Simulation summary

Crystal & Symmetry & System & Theory & Remark & Isotropic component of the ¹H hyperfine tensor [MHz] & T(¹H) (A∥ = A$_{iso}$ + 2T) [MHz] & Atomic spin population (Voronoi partitioning) [electrons] \\
\hline
zircon-type hafnium silicate & - & La$_{\mathrm{Hf}}$-H$_{\mathrm{i}}$ associate, charge +2, spin 1, about C1 symmetry, nucleus: H with 1 O at 0.99 Å and 1 La at 2.65 Å, part of the defect, 6.68 Å from the atom with the most spin & r2SCAN on HSE06 geometries & the defect's images may have set the spin's place & -0.05 & 0.17 & 0.000 \\
diamond-cubic Ge & Fd-3m & Sn on Ge's site next to interstitial H, at the measured lattice, charge 0, spin 1/2, about C3v symmetry, nucleus: H with 1 Ge at 1.64 Å, part of the defect, 4.48 Å from the atom with the most spin & PBEsol on HSE06 geometries & this charge is never the stable one; not a gapped ground state in this method; sensitive to the k-mesh & 83.2 & 0.06 & 0.046 \\
wurtzite AlN & P63mc & Zr on Al's site next to interstitial H, charge +1, spin 1/2, about Cs symmetry, nucleus: H with 2 Al at 2.01 Å, 4 N at 2.04 to 2.29 Å and 1 Zr at 2.09 Å, part of the defect and with the most spin & DD-PBE0 on HSE06 geometries & this charge is never the stable one & 1027 & 3.87 & 0.501 \\
c-boron nitride & - & C$_{\mathrm{N}}$-H$_{\mathrm{i}}$ associate, charge -1, spin 1/2, about Cs symmetry, nucleus: H with 1 N at 1.04 Å and 1 B at 1.39 Å, part of the defect, 1.39 Å from the atom with the most spin & PBEsol on HSE06 geometries & this charge is never the stable one & 9.56 & 17.8 & 0.053 \\